Calculated properties

BaVF6 (R-3m, No. 166), (11-20) slab, 7.4-Å-thick slab
functional: r²SCAN+rVV10
maximum local spin moment: 0.819 μ_B